## tetragonal titanium tantalum niobium carbide (TiTaNbC3) (#107)
PET-MAD-S 1.6 (machine-learned potential) results
atomic volume: 10.9 A^3/atom

## Mo (Im-3m), Au substituting for Mo, 1 in 32
PBE results
cell length a: 3.167 Å
average nearest-neighbor distance at the 8-coordinate dopant site: 2.816 Å
relative variation of the volume per atom: 0.365 %

## Pb2ZrTiO6 (Amm2), (010) surface, 4.0 Å film
HSEsol results
ionization potential (IP): 5.75 eV

## W3MoSTe7 (Pm)
PBE+rVV10L results
density of states within about 0.4 eV of the Fermi energy: 0.317 states/eV per atom

## orthorhombic intermetallic Rh2Co3CuNi2 (#42)
PBEsol results
net magnetic moment μ: 1.04 Bohr magnetons per atom

## Ba2SrTi3O9 (P4mm), neutral Ti vacancy (site 3 of 3), 30-atom cell
LDA results
remark: doubtful: the moment doesn't fit the electron count, so bands are partly filled on this k-mesh
total spin magnetic moment of the cell: 3.668 μB
max. atomic spin moment m_s: 0.513 μB

## TaWC (P3m1), (11-20) surface, 9.2 Å film
PBEsol results
surface energy γ: 3.86 J/m2

## LiTl2InF6 (Fm-3m), Sn substituting for In, 1 in 4
PBEsol results
total spin magnetic moment of the cell: 1 μB
max. atomic spin moment m_s: 0.169 μB